Calculated properties

HSE06 ΔSCF run on Al2O3 on (0001) Al0.25Ga0.75N, Al atom (bonded to 1 H at 1.60 Å and 3 O at 1.72 to 1.80 Å; bonded to the added H; 4.3 Å into the amorphous Al2O3 from the interface at the Ga face (0001) of Al0.25Ga0.75N) at interstitial H (charge -1; 3.4 Å into the amorphous Al2O3 from the interface at the Ga face (0001) of Al0.25Ga0.75N) in a stack (remark: atoms' shifts narrowly missed their lab check; one small model of the interface; the glass has partly ordered; the frozen core made Al's shifts 12% off in test molecules) finished: Al 2p CLS vs. the same atom with the defect absent = -0.60 eV
r2SCAN ΔSCF run on corundum (aluminum oxide), interstitial Ir atom (Ir_i), charge +3, atom: Al with 6 O at 1.85 to 1.94 Å, 1 Ir at 2.26 Å and 1 Al at 2.29 Å, part of the defect (remark: such values missed their lab check, which had only other elements; metastable, as the same atoms form a lower defect) finished: Al 2p core-level shift relative to the perfect crystal = 1.55 eV, initial-state Al 2p binding-energy shift with respect to the pristine crystal = 1.88 eV, screening contribution to the Al 2p binding-energy shift with respect to the pristine crystal = -0.33 eV